La<sub>4</sub>FeSb<sub>2</sub>Se<sub>10</sub> (Pbcm)
functional: r²SCANh
remark: in its own antiferromagnetic order
magnetic moment: 0.00 μB/atom